crystal  system  theory  remark  result
substitutional Cl on the O site in amorphous Ga-Zn-O (Ga:Zn = 5:1)  at an O site with original Ga–O bond lengths of 1.85, 1.85 and 1.89 Å, EF at the CBM, referenced to ½Cl2 and ½O2  r2SCAN  a learned potential made the glass; not checked against measurements; one site in one model; the ion has left its site, so it's more like an interstitial near a neutral vacancy  charged-state formation energy (q = -1) 3.34 eV
adsorbed RhCl on RhAl(110) (mixed Al/Rh termination, AlCl precoverage 5.9 nm⁻²)  simulation cell of 1.01 nm² in the surface plane  optB88-vdW//rev-vdW-DF2  the same calculation in rev-vdW-DF2 missed its lab check on clean surfaces; an adsorbed state may be short-lived  formation energy, ΔE_form, using solid Rh, HCl gas and H2 gas as references -1.81 eV; adsorption energy difference from the bare surface (positive if weaker) -1.53 eV
Hf(HBr)(NH2)Br2 on the mixed hafnium/nitrogen-terminated HfN (100) surface  -  optB88-vdW//rev-vdW-DF2  the same calculation in rev-vdW-DF2 missed its lab check; a structure isn't fully relaxed; a bond is so stretched that an adsorbate may be little more than its pieces; some starts fell apart, so it may be short-lived  formation energy referenced to solid Hf and gas-phase HBr, NH3 and H2 -7.22 eV
SiCl adsorbed on Si-terminated TaSi2(10-12) with 11.8 × 10¹⁴ atoms/cm² of predeposited Si  simulation cell of 1.53 nm² in the surface plane  r²SCAN+rVV10//rev-vdW-DF2  the same calculation in rev-vdW-DF2 missed its lab check on clean surfaces; the surface itself rearranges; the layer rearranges into a higher form than its reference, and a lower one may exist  E_form (ref. SiH4(g), HCl(g), H2(g)) -1.38 eV; adsorption energy difference from the bare surface (positive if weaker) 0.22 eV
interstitial H near the interface of SiO2 on Si(001)  0.6 Å into the amorphous SiO2 from interface 1, bonded to 2 Si at charge +1, bonded to 1 Si at charge -1, Fermi level at the VBM of Si, against H2 molecules  HSE06  one site in one model; its rebonding leaves an atom further out short of a bond; not checked against measurements  ΔHf (q = 0) 1.32 eV
cyclo-CH2CHCHCHCHCH adsorbed on Rh(100)  -  RPBE//rev-vdW-DF2  the same calculation in rev-vdW-DF2 missed its lab check  formation energy relative to CH4(g) and H2(g) 6.13 eV
CH3CHI on Ru(0001) with 1.3 dmpd nm⁻² preadsorbed  1.59 nm² cell, dmpd: 2,4-dimethylpentadienyl  r²SCAN+rVV10//rev-vdW-DF2  the same calculation in rev-vdW-DF2 missed its lab check on clean surfaces  E_form (ref. CH4(g), HI(g), H2(g)) 0.54 eV
adsorbed SiH2C(CH3)(NCH3)2 on Ni–Si-terminated NiSi(010) (lattice constants ordered b < a < c)  -  rev-vdW-DF2  this method missed its lab check  ΔEf [CH4(g)/NH3(g)/SiH4(g)/H2(g) reference] 1.92 eV
interstitial O near the SiO2/GaN(1-100) interface  0.7 Å into the amorphous SiO2 from interface 1, bonded to 2 Ga + 1 Si at charge +2, bonded to 1 Ga + 1 Si at charge -2, Fermi level at the VBM of GaN, against O2 molecules  HISS  one site in one model; includes a wider rearrangement of the stack; the defect moves or rebonds away from this site; not checked against measurements  ΔHf (q = +2) -2.66 eV; ΔHf (q = +1) -1.30 eV
interstitial H near the Al2SiO5/GaN(0001) interface  2.8 Å into amorphous Al2SiO5 from interface 2 (N face, (000-1), of GaN against Al2SiO5), bonded to 1 O at charge +1 and to 1 Al at charge -1, EF at the GaN VBM, vs. H2 molecules  r2SCAN  one site in one model; its depth differs with its charge; not checked against measurements  ΔHf (q = +1) -2.48 eV
interstitial O near the interface of HfO2/SiO2 on Si(110)  3.5 Å into the amorphous HfO2 from interface 3, the second interface of SiO2 with HfO2, bonded to 1 Hf + 1 Si at charge 0, bonded to 2 Hf + 1 Si at charge -2, Fermi level at the VBM of Si, against O2 molecules  HISS  one site in one model; its depth differs with its charge; not checked against measurements  ΔHf (q = -2) 0.87 eV
N vacancy near the amorphous Al2O3/amorphous Si3N4 interface  5.2 Å into a-Si3N4 from interface 2, 3 Si neighbors, EF = E_VBM(a-Si3N4), N2 molecule reference  HSE06  one site in one model; the defect moves or rebonds away from this site; its rebonding leaves an atom further out short of a bond; not converged with the cell's size; not checked against measurements  ΔHf (q = +3) -3.01 eV
oxygen interstitial (O_i) in amorphous In-Ga oxide with In:Ga = 1:1  mean over sites, EF = E_CBM, vs. ½O2  HSE06  a learned potential made the glass; not checked against measurements, and a related check on crystals missed  charged-state formation energy (q = -2) -0.82 eV
Sn_Zn point defect close to the interface of amorphous Al2O3 on amorphous InGaZn4O7  2.7 Å into the amorphous InGaZn4O7 from interface 2, at a site bonded to 4 O, Fermi level at the VBM of amorphous InGaZn4O7, against grey Sn and hcp Zn  HISS  one site in one model; a hybrid's energy for a metal is a doubtful reference; not checked against measurements  ΔHf (q = +2) -4.34 eV; ΔHf (q = +1) -0.55 eV
BH2 adsorbed on Mo(321) with an B precoverage of 16.2 nm⁻²  simulation cell of 1.11 nm² in the surface plane  rev-vdW-DF2  this method missed its lab check on clean surfaces; the search may have missed a lower arrangement of the layer  formation energy relative to BH3(g) and H2(g) -2.20 eV; adsorption energy difference from the bare surface (positive if weaker) 0.55 eV
near-interface V_O, amorphous HfO2 on 1L WSe2  depth 4.6 Å in a-HfO2 from interface 1, 4-fold Hf-coordinated site, EF = EV(1L-WSe2), O2 molecule as reference  HSE06+D3(BJ)  one site in one model; not checked against measurements  ΔHf (q = +1) 4.71 eV; ΔHf (q = 0) 6.26 eV